First-principles data

| formula | symmetry | system | theory | remark | result |
|---|---|---|---|---|---|
| beta-silicon nitride | - | Bi_{Si}, charge +1, atom: N with 2 Si at 1.72 Å and 1 Bi at 2.02 Å, 2.0 Å from the defect | r2SCAN ΔSCF | such values missed their lab check | N 1s BE shift due to initial-state effects, relative to the same lattice site in the pristine bulk 1.21 eV |
| the gas-phase dissociative ionization e⁻ + HfH(vinyl)3 → HfH(vinyl)2 + C2H3⁺ + 2 e⁻ | - | - | ωB97M-V//ωB97X-D3(BJ) | not checked against measurements | thermodynamic energy threshold E_thr at 0 K 12.24 eV |
| baddeleyite (zirconia) | - | Mn_{Zr} | r2SCAN meta-GGA | - | nearest-neighbour Mn–O distance, charge state +2 1.74 angstrom; displacement of Mn from the lattice site in charge state +2 0.31 angstrom; nearest-neighbour Mn–O distance, charge state +1 1.85 angstrom; displacement of Mn from the lattice site in charge state +1 0.34 angstrom |
| α-AlF3(11-20) | - | reaction Al* + 3 F* + 3 Hhfac(g) → Al vacancy + Al(hfac)3(g) + 3 HF(g) at a top Al atom (originally bonded to 5 F), 1.39 nm² cell | HSE06-D3(BJ)//r2SCAN+rVV10 | r2SCAN+rVV10 missed its lab check on which materials etch | total reaction energy per atom removed 2.44 eV |
| cubic silicon carbide | F-43m, No. 216 | (112) APB, rigidly shifted along the boundary plane from the ideal structure, averaged over two inequivalent boundaries | PBEsol on r2SCAN geometries | not checked against measurements; the two boundaries charge each other, so it depends on their spacing | planar fault energy 2460 mJ/m² |
| near-interface Ge DB (three Ge back bonds) with extra H in SiO2/Ge(001) | - | in the germanium, 0.7 Å away from interface 1 | r2SCAN meta-GGA | one site in one model; a lower structure may be missing; not checked against measurements | detachment energy of hydrogen as a free atom, with the charge state staying at 0 3.13 eV; binding energy relative to an isolated H atom with the Fermi level at the Ge valence band maximum (positive = bound) 2.87 eV; energy required to remove H as a free atom with E_F at the center of the Ge bandgap 2.74 eV; E_bind (isolated H atom reference, E_F = E_CBM(Ge), > 0 if bound) 2.61 eV |
| bare bixbyite In2O3(111) | - | reaction InCl3* + CH3CN(g) → InCl3(CH3CN)* at a top In atom (originally bonded to 5 O), 1.78 nm² cell | r2SCAN+rVV10 | not checked against measurements; a state may be metastable; the last uptake includes an O atom's return to its site | reaction energy ΔE for taking up the ligand -0.61 eV |
| A15 Mo3Ge | Pm-3n, No. 223 | single-crystalline, specularity parameter p = 0, average over crystal orientations | r2SCAN+SOC + a Boltzmann size-effect model | not checked against measurements; its bulk resistivity comes from a calculation that missed its lab check | ρ(295 K) of a square wire, w = h = 5 nm 33.7 μΩ-cm; ρ(295 K) of a square wire, w = h = 10 nm 24.3 μΩ-cm; ρ(295 K) of a square wire, w = h = 20 nm 19.6 μΩ-cm; ρ(295 K) of a square wire, w = h = 50 nm 17.1 μΩ-cm |
| the aqueous cleavage of the Si-H bond of Si(SiH3)2(OH)-H (a cluster model of silicon) by HF | - | 3 further explicit waters, etchant at 1 mol/L, associative path | ωB97M-V/SMD//B3LYP-D4 | this method missed its lab check | gas-phase electronic contribution to ΔG‡ at 25 °C 27.0 kJ/mol; continuum solvation contribution to the Gibbs energy of activation at 25 °C -6.6 kJ/mol; ZPE correction to the activation free energy at 25 °C -3.4 kJ/mol; thermal enthalpy contribution to ΔG‡ at 25 °C 0.7 kJ/mol; −TΔS‡ at 25 °C 47.7 kJ/mol |
| bare TiN(100) surface | - | bis(ethylbenzene)molybdenum adsorbed on a full inhibitor layer of pyridine (bound by pyridine → C5H4N* + ½ H2; 4.5 per nm²), less one molecule per cell,, 1.78 nm² supercell | transition-state theory on optB88-vdW//r2SCAN+rVV10 | not checked against measurements; a structure isn't fully relaxed; with estimated vibrations | log10 of the rate coefficient for molecular desorption in s⁻¹ at 150 °C 9.2; log10 of the rate coefficient for molecular desorption in s⁻¹ at 250 °C 11.0; log10 of the rate coefficient for molecular desorption in s⁻¹ at 350 °C 12.1 |
| bare tungsten(110) | - | reaction [S]* + Mo(NtBu)2(NMe2)2 → NMe2* + [S]Mo(NtBu)2(NMe2)* (Mo(NtBu)2(NMe2)2 = bis(tert-butylimido)bis(dimethylamido)molybdenum) at a full inhibitor layer of butanethiol (bound by BuSH → C4H9* + S* + ½ H2; 2.7 per nm²), cell footprint 1.48 nm², gas pressure set to 10 Pa | transition-state theory on optB88-vdW//r2SCAN+rVV10 | not checked against measurements; an unconfirmed saddle; the product can fall back, so it assumes a further step that takes 1 s; the separated products may be too high; with estimated vibrations | log10(net TOF / s⁻¹) at 150 °C, without competing reactions -20.0; log10(net TOF / s⁻¹) at 250 °C, without competing reactions -20.0; log10(net TOF / s⁻¹) at 350 °C, without competing reactions -19.9 |
| LaF3 (0001) surface | - | reaction La* + 3 F* + 2 iPrOH(g) → La vacancy + LaF(OiPr)2(g) + 2 HF(g) at a top La atom (originally bonded to 9 F), 1.33 nm² surface cell | rev-vdW-DF2//r2SCAN+rVV10 | r2SCAN+rVV10 missed its lab check on which materials etch | total reaction energy per atom removed 6.53 eV |